First-principles data

compound	space group	functional	result
V₄CN	C2/m, no. 12	r2SCAN	shear modulus 135 GPa; Young's modulus 342 GPa
BaPbAl₄O₈	Imm2, no. 44	HSE06	calculated least direct gap 5.72 eV; calculated band gap with spin-orbit coupling 5.15 eV; density 4.89 g/cm³; energy above competing phases 13 meV/atom
Fe₄Co	I4/mmm, no. 139	PBEsol	mean spin polarisation of a current that phonons alone scatter 50 %; largest spin polarisation along any direction of a current that phonons alone scatter 57 %; size of the mean spin polarisation of a current that phonons alone scatter 50 %; phonon-limited resistivity at 300 K along the best direction 6.84 μΩ cm
Sr₃SbBr₃	Pm3̄m, no. 221	r2SCAN's bands fitted to HSE06's (with spin-orbit coupling)	band gap of the bands used, in HSE06 with spin-orbit coupling 2.07 eV
(100) MnIrBr₆ surface	C2/m, no. 12	r2SCAN	work function 6.30 eV
SrLaMgRuO6	Pc	time-dependent r2SCAN	main peak of electron energy loss by TDDFT 31.2 eV
NdCoSi₃	I4mm, no. 107	r2SCAN	volume 16.2 Å³ per atom
(311̄) NbCl₄ surface	C2/m, no. 12	r2SCAN+rVV10	surface energy 0.23 J/m²
(010) orthorhombic In₂Mo₃O₁₂ surface	-	r2SCAN	surface energy 0.60 J/m²
Na₃TiSe₃	C2/m, no. 12	Meep, on r2SCAN+rVV10 with the gap of HSE06	wire-grid extinction ratio at 193 nm 31.5 dB; wire-grid transmittance at 193 nm 29 %
Zr₄BN₂	Cmcm, no. 63	r2SCAN	shear modulus 118 GPa; Young's modulus 296 GPa
Ti₂TlC MAX phase	-	r2SCAN	formation energy -0.68 eV per atom
CuBe₂GaSe₄	I4̄2m, no. 121	HSE06	lattice thermal conductivity in its best direction at 300 K by the Boltzmann equation in HSE06 17.30 W/(m K)
(202̄1) 6H-perovskite LiBa₃Os₂O₉ surface	-	r2SCAN	surface energy 0.76 J/m²
wurtzite-derived Zn₃WN₄	-	G0W0@r2SCAN	complexity factor of the holes by G0W0 0.9; hole mass by G0W0, in the lightest direction 1.12 mₑ; hole mass by G0W0, in the heaviest direction 1.66 mₑ; assured complexity factor of the holes by G0W0 0.9; assured density-of-states mass of the holes by G0W0 1.31 mₑ
CuAl₃P₂Se₂	P4̄m2, no. 115	r2SCAN	calculated least direct gap 1.22 eV